Simulation summary

An O atom (bonded to 1 In, 1 Ga and 1 Zn; 3.10 Å from the defect) at an O vacancy holding one H (charge +1; as H on metal; the missing O was bonded to 2 In, 1 Ga and 1 Zn; nearest metals Ga at 1.8 Å, Zn at 2.2 Å, In at 2.6 Å, In at 2.8 Å and Ga at 3.3 Å) in amorphous InGaZnO4 (cooled at 270 K/ps) was studied in LAK on r2SCAN geometries (remark: such values missed their lab check; a learned potential made the glass), where its ¹⁷O quadrupole coupling C_Q (eQV_zz/h) equals 5.22 MHz.